DFT results

With HSE06+D3(BJ), we obtain for MoTaS$_{3}$Te (P3m1, trigonal) a calculated bandgap energy of 0.00 eV.